HSE06 (partly with r2SCAN force constants) + T-matrix run on cubic BAs, Zr substituting for B, q = +1, Zr displaced from the lattice site after relaxation (remark: not checked against measurements; from a small supercell, whose images affect the defect strongly) finished: lowest resonant phonon-scattering frequency (sharp or broad, from the scattering phase shifts) = 3.4 THz
r2SCAN run on amorphous InZnO_x (In/Zn = 1/3), O atom (bonded to 1 In and 3 Zn; 2.62 Å from the defect) at an O vacancy holding one H (charge +1; as H on metal; the missing O was bonded to 1 In and 3 Zn; nearest metals In at 1.8 Å, Zn at 2.1 Å, Zn at 2.2 Å, Zn at 2.2 Å and In at 3.3 Å) (remark: not checked against measurements; a learned potential made the glass; without the cell's charged background, about 0.2 eV higher per unit of positive charge; with the core hole its sign may differ) finished: initial-state O 1s binding-energy shift (relative to its element's mean in the defect-free film) = 0.00 eV, initial-state O 1s binding-energy shift (relative to the same atom without the defect) = -0.43 eV
r2SCAN+rVV10 run on layered hexagonal (held flat) GaN with Be on 16.7% of the cation sites and Ti on 16.7% of the cation sites, stress-free, one quasi-random Ga32Be8Ti8N48 cell (remark: not checked against measurements) finished: lattice constant a = 3.251 Å, lattice constant c = 4.647 Å
LDA run on (111)-oriented SrZrO₃/BaZrO₃ perovskite superlattice, 1 and 1 cation planes in turn, stress-free, space group Pmn21, pseudocubic axes a ≤ b ≤ c (remark: the same calculation in r2SCAN+rVV10 missed its lab check; the cell is polar, so this may be a frozen ferroelectric's response) finished: soft-mode frequency along a = 116 cm-1, soft-mode frequency along b = 127 cm-1, soft-mode frequency along c = 127 cm-1, soft-mode share of the ionic permittivity along a = 0.13, soft-mode share of the ionic permittivity along b = 0.13, soft-mode share of the ionic permittivity along c = 0.13